crystal  system  method  remark  result
amorphous SiO2 surface with an OH density of 4.1 nm⁻²  reaction O-H* + O-ZnMe* → (O)2Zn* + CH4 (later ligand exchange; following O-H* + ZnMe2 → O-ZnMe* + CH4; the grafted Zn is bonded to one O of the surface), 1.45 nm² cell  r2SCAN+rVV10  this method missed its lab check on barriers; may be largely strain; one patch of a glass that a learned potential made  E_a 1.22 eV; E_a,rev (from adsorbed products) 1.30 eV
Cl-terminated Si(001)-(2×1)  reaction H2(g) + Cl* → H* + HCl(g) (exchange with a surface group; the two bonds swap partners) at a surface Ge atom next to Si, 2.36 nm² cell  rev-vdW-DF2//r2SCAN+rVV10  not checked against measurements; other bonds change too  energy barrier measured from the adsorbed state 1.63 eV; saddle-point energy relative to the separated reactants 1.59 eV; E_a,rev (from adsorbed products) 1.17 eV
β-Si3N4(0001) slab with 6.0 NH2 and 6.0 NH surface sites per nm²  reaction N-H* + SiH2(NHtBu)2 → N-SiH(NHtBu)2* + H2 (first ligand exchange), 1.50 nm² cell  HSE06-D3(BJ)//r2SCAN+rVV10  r2SCAN+rVV10 missed its lab check on barriers; a higher saddle may lie on the way  reaction barrier with respect to the adsorbed initial state 1.34 eV; relative energy of the TS (separated reactants = 0) 0.64 eV; activation barrier for the reverse reaction, starting from the adsorbed products 1.87 eV; maximum rise in energy from any state to a later one on the full reaction and desorption profile 1.34 eV
bare Ru(0001)  reaction MoO2Cl2 → MoO2Cl* + Cl* at a full inhibitor layer of acetic acid (bound by AcOH → C2H3O2* + ½ H2; 7.6 per nm²), 1.57 nm² cell  r2SCAN+rVV10  not checked against measurements; the adsorbed precursor is ionized, so this holds only at about one per cell; the inhibitors move aside, over an unknown barrier  reaction barrier from the adsorbed state 1.38 eV
Si(001)-(2×1):H surface, apart from the reacting sites  reaction Si3H8(g) → Si2H5* + SiH3* (dissociative adsorption) at the two atoms of one dimer (bare Si and bare Si), 2.36 nm² cell  HSE06-D3(BJ)//r2SCAN+rVV10  r2SCAN+rVV10 missed its lab check on barriers; a lower path may exist  energy barrier measured from the adsorbed state 0.70 eV; saddle-point energy relative to the separated reactants -0.19 eV; backward reaction barrier 2.85 eV; overall energy barrier (largest rise from any state to a later one) 0.70 eV
beta-ZrF4 (100)  ligand transfer F* + Al(CH3)3 → CH3* + AlF(CH3)2, which hands CH3 to a top Zr atom (originally bonded to 6 F), 1.54 nm² cell  ωB97M-V//r2SCAN+rVV10  r2SCAN+rVV10 missed its lab check on barriers; a higher saddle may lie on the way; a lower path may exist  energy barrier from the adsorbed state 0.12 eV; transition-state energy vs. reactants at infinite separation -1.21 eV; reverse activation barrier relative to the adsorbed products 0.46 eV; effective activation energy E_a,eff (largest uphill climb from any state to a later one, desorption included) 1.92 eV
clean Mo(110) surface  reaction SiMe2(nBu)(NMe2) → C8H20NSi* + H* (by C-H scission; SiMe2(nBu)(NMe2) = butyl(dimethylamino)dimethylsilane), 1.12 nm² cell  rev-vdW-DF2//r2SCAN+rVV10  r2SCAN+rVV10 missed its lab check on barriers; crowded by its periodic images  reaction barrier from the adsorbed state 0.42 eV; E_TS − E(separated reactants) -0.98 eV
aminated m-HfO2(001) slab carrying bridge-bonded NH2 (3.8 nm⁻²) and bridge-bonded OH (3.8 nm⁻²)  reaction NH2* + BuSH → SBu* + NH3 (BuSH = butanethiol), 1.06 nm² cell  r2SCAN+rVV10  this method missed its lab check on barriers; the slab has a lower form  reaction barrier from the adsorbed state 0.46 eV; E_TS − E(separated reactants) -0.39 eV